PW91 run on Au1 Co4 In1 S8 (F-43m), 4 GPa finished: average volume per atom = 16.4 A^3/atom
PET-OMat-S (machine-learned potential) run on ordered Ga0.2Al0.8P (R3m), biaxial ε_∥ = +1%, (0001) plane finished: average volume per atom = 21.2 A^3/atom
revPBE run on Al4 Sr1 (I4/mmm), biaxially strained by +3% in the (110) plane, cell otherwise fixed finished: density of states within about 0.2 eV of the Fermi energy = 0.277 states/eV per atom
SevenNet-l3i5 (machine-learned potential) run on Ag1 F2 H1 Li2 (P-3m1) finished: lowest optical-branch frequency at the BZ center (negative for an imaginary mode) = 40.51 cm-1
DFT-LDA run on Hf1 Ru1 S8 V2 (P2/m) finished: density of states within about 0.4 eV of the Fermi energy = 0.642 states/eV per atom
MS2 run on infinite-layer CaCuO2, biaxial ε_∥ = -4.5%, (100) plane finished: density of states within about 0.2 eV of the Fermi energy = 0.170 states/eV per atom, mean Fermi speed = 6.861 10⁵ m/s
DFT (PBEsol) run on Hf1 Si1 (Cmmm), using the TiSi cell parameters (remark: doubtful) finished: density of states within about 0.2 eV of the Fermi energy = 0.318 states/eV per atom
PBE+D3(BJ) run on Bi1 Br8 Nb1 (C2/m) finished: calculated electronic band gap = 0.39 eV
DFT (PBEsol) run on Be2 Nb1 Si2 Y1 (P-3m1), biaxially strained by +2% in the (0001) plane, cell otherwise fixed finished: density of states within about 0.2 eV of the Fermi energy = 0.221 states/eV per atom, E_strained − E_unstrained = 11.82 meV/atom, avg. in-plane stress (+ = tension) = 6.405 GPa
r2SCAN meta-GGA run on Ge1 In1 O7 Sc1 Si1 (C2), C2 ordered phase, 100% dissimilar pairs (remark: doubtful) finished: reciprocal of the direction-averaged inverse hole effective mass = 2.224 mₑ
PET-OMat-S (machine-learned potential) run on Cs2VPbBr6 (Fm-3m) (remark: without LO-TO splitting) finished: highest-frequency Γ mode without LO–TO splitting = 183 cm-1
DFT (PBEsol) run on C54-TiSi2, biaxial ε_∥ = -1%, (001) plane finished: density of states within about 0.2 eV of the Fermi energy = 0.371 states/eV per atom
PBE+D3(BJ) run on ordered W0.5Mo0.5Te2 (P-6m2) (remark: doubtful) finished: static k value = 18.6
MACE-MPA-0 (machine-learned potential) run on C2 In1 Sc1 Zn1 (P-4m2) finished: elastic stiffness c11 = 135.3 GPa, elastic stiffness c12 = 81.73 GPa, elastic stiffness c13 = 61.69 GPa, elastic stiffness c33 = 186.6 GPa, elastic stiffness c44 = -81.92 GPa
GFN1-xTB (tight binding) run on W3MoSe8 (Pmm2), +3.6% uniaxial strain along [010] finished: E_strained − E_unstrained = 4.671 meV/atom, uniaxial stress (tension positive) = 1.938 GPa
DFT (PBE) run on Al5 Cu3 Fe1 Ni1 (Cm) finished: largest on-site spin moment = 1.320 μ_B